DFT results

| Formula | Space group | Functional | Result |
|---|---|---|---|
| VRh6Sn | P4/mmm | r²SCAN | unscreened plasma energy of free electrons 4.54 eV; least unscreened plasma energy over polarisations 3.74 eV; lowest plasmon 21.28 eV; plasmonic quality −ε1/ε2 at 633 nm 0.31; sunlight absorbed by an opaque piece 29 %; daylight through a 10 nm film 9 % |
| MoNi5Zn4 | P4/mmm | r²SCAN | unscreened plasma energy of free electrons 4.96 eV; least unscreened plasma energy over polarisations 4.87 eV; lowest plasmon 13.75 eV; plasmonic quality −ε1/ε2 at 633 nm 0.37; sunlight absorbed by an opaque piece 36 %; daylight through a 10 nm film 26 % |
| Sr2RhPt3In4 | P-4m2 | r²SCAN | unscreened plasma energy of free electrons 3.95 eV; least unscreened plasma energy over polarisations 3.49 eV; lowest plasmon 11.37 eV; plasmonic quality −ε1/ε2 at 633 nm 0.61; sunlight absorbed by an opaque piece 35 %; daylight through a 10 nm film 34 % |
| orthorhombic CuRh5Y6 | Cmmm | r²SCAN | unscreened plasma energy of free electrons 4.15 eV; least unscreened plasma energy over polarisations 3.86 eV; lowest plasmon 10.42 eV; plasmonic quality −ε1/ε2 at 633 nm 0.53; sunlight absorbed by an opaque piece 40 %; daylight through a 10 nm film 45 % |
| tetragonal AuFeHf2 | P4/mmm | r²SCAN | unscreened plasma energy of free electrons 4.48 eV; least unscreened plasma energy over polarisations 2.68 eV; lowest plasmon 14.16 eV; sunlight absorbed by an opaque piece 43 %; daylight through a 10 nm film 32 %; width of hyperbolic range 0.00 eV |
| tetragonal PtBaGe2Si | I4mm | r²SCAN | unscreened plasma energy of free electrons 4.90 eV; least unscreened plasma energy over polarisations 4.31 eV; lowest plasmon 12.97 eV; sunlight absorbed by an opaque piece 44 %; daylight through a 10 nm film 30 %; width of hyperbolic range 0.00 eV |
| orthorhombic CoTmGe2 | Cmcm | r²SCAN | unscreened plasma energy of free electrons 4.79 eV; least unscreened plasma energy over polarisations 2.75 eV; lowest plasmon 17.03 eV; sunlight absorbed by an opaque piece 47 %; daylight through a 10 nm film 37 %; width of hyperbolic range 0.00 eV |
| cubic Ag2MgGd | Fm-3m | r²SCAN | unscreened plasma energy of free electrons 4.81 eV; lowest plasmon 11.35 eV; plasmonic quality −ε1/ε2 at 633 nm 0.77; sunlight absorbed by an opaque piece 36 %; daylight through a 10 nm film 45 %; mean interband ε2 from 800 to 2500 nm 26 |
| Hf2TiAl | Pmma | r²SCAN | unscreened plasma energy of free electrons 3.02 eV; least unscreened plasma energy over polarisations 2.04 eV; lowest plasmon 16.91 eV; plasmonic quality −ε1/ε2 at 633 nm 0.12; sunlight absorbed by an opaque piece 41 %; daylight through a 10 nm film 22 % |
| cubic SnTi3H | Pm-3m | r²SCAN | unscreened plasma energy of free electrons 2.14 eV; sunlight absorbed by an opaque piece 45 %; daylight through a 10 nm film 24 %; mean interband ε2 from 800 to 2500 nm 38 |
| ScHfZn3 | Cmcm | r²SCAN | unscreened plasma energy of free electrons 3.90 eV; least unscreened plasma energy over polarisations 2.22 eV; lowest plasmon 14.49 eV; plasmonic quality −ε1/ε2 at 633 nm 0.36; sunlight absorbed by an opaque piece 42 %; daylight through a 10 nm film 38 % |
| rhombohedral Rh3Ca2Ge | R-3m | r²SCAN | unscreened plasma energy of free electrons 4.14 eV; least unscreened plasma energy over polarisations 3.70 eV; lowest plasmon 10.77 eV; plasmonic quality −ε1/ε2 at 633 nm 0.33; sunlight absorbed by an opaque piece 38 %; daylight through a 10 nm film 23 % |
| tetragonal ZnPd2Mo | P4/mmm | r²SCAN | unscreened plasma energy of free electrons 3.67 eV; least unscreened plasma energy over polarisations 3.60 eV; lowest plasmon 19.39 eV; plasmonic quality −ε1/ε2 at 633 nm 0.15; sunlight absorbed by an opaque piece 36 %; daylight through a 10 nm film 18 % |
| orthorhombic SnSrSb | Cmcm | r2SCAN+rVV10 | unscreened plasma energy of free electrons 3.45 eV; least unscreened plasma energy over polarisations 2.65 eV; lowest plasmon 12.63 eV; sunlight absorbed by an opaque piece 55 %; daylight through a 10 nm film 36 %; width of hyperbolic range 0.35 eV |
| monoclinic In4Ag3Cu2 | C2/m | r²SCAN | unscreened plasma energy of free electrons 6.47 eV; least unscreened plasma energy over polarisations 5.56 eV; lowest plasmon 10.58 eV; plasmonic quality −ε1/ε2 at 633 nm 0.99; sunlight absorbed by an opaque piece 23 %; daylight through a 10 nm film 23 % |
| cubic Ru4PrAs12 | Im-3 | r²SCAN | unscreened plasma energy of free electrons 1.57 eV; lowest plasmon 18.91 eV; sunlight absorbed by an opaque piece 54 %; daylight through a 10 nm film 22 %; mean interband ε2 from 800 to 2500 nm 8.5 |